Simulation summary

Within MACE-MPA-0 (machine-learned potential), the B(N) defect (next to 2 Hf and 4 Y) in HfY4N5 in I4/m (1 in 15) is found to have a substitutional energy of 4.02 eV. Within HSE, the Pb(Mg) defect in In2Pd4LaMg in R-3m (1 in 4) is found to have a substitutional energy of 1.49 eV. Within AM05, Pt substituting for Pd in Ca4PdAg in P4/mcc (1 in 4) (remark: doubtful: it includes the strain energy of another functional's geometry) is found to have a substitutional energy of -0.56 eV. The Bi(Pb) defect (site 7 of 9) in PGO (Pb5Ge3O11) in P3 (1 in 15) was studied in HSE (remark: doubtful: it includes the strain energy of another functional's geometry), where its substitutional energy equals 2.13 eV.